Simulation summary

| crystal | symmetry | case | functional | remark | result |
|---|---|---|---|---|---|
| SrCa2O3 | P-3m1 | electrons | r2SCAN + spin-orbit coupling | - | Seebeck coefficient (1e+18 cm⁻³ doping, 600 K) -616 μV K⁻¹; Seebeck coefficient (1e+19 cm⁻³ doping, 600 K) -418 μV K⁻¹; Seebeck coefficient (1e+20 cm⁻³ doping, 600 K) -226 μV K⁻¹; Seebeck coefficient (1e+21 cm⁻³ doping, 600 K) -75 μV K⁻¹ |
| zinc silicate-III | Pnma, #62 | - | r2SCAN | - | one-dimensional rms displacement of Zn atoms at 0 K 0.043 Å; one-dimensional rms displacement of Si atoms at 0 K 0.042 Å; one-dimensional rms displacement of O atoms at 0 K 0.056 Å |
| Rb2CoS2 | Ibam, #72 | - | r2SCAN+rVV10 | - | calculated band gap 1.59 eV |
| tetragonal spinel cobalt manganite | - | - | r2SCAN+U and HSE06 | - | maximum polar LO phonon wavenumber 721 cm^-1 |
| BaAg2O4 | I4_1/a, #88 | - | r2SCAN | without LO-TO splitting | highest optical phonon frequency at Γ 594 cm^-1 |
| Mn4P6ON12 | I-43m, #217 | - | r2SCAN and HSE06 | - | maximum polar LO phonon wavenumber 1157 cm^-1 |
| orthorhombic perovskite strontium zirconate | Pnma, #62 | O 1s level, reference: IrO2, in space group 136 | r2SCAN | - | core-level binding energy referenced to the VBM 527.44 eV; core-level shift -2.56 eV; initial-state contribution to the core-level shift -4.09 eV; BE shift due to core-hole screening 1.53 eV |
| La2Bi4O9 | P-3c1, #165 | - | r2SCAN | has imaginary modes | most negative vibrational frequency of the lattice -92 cm^-1; phonon cut-off frequency ν_max 587 cm^-1 |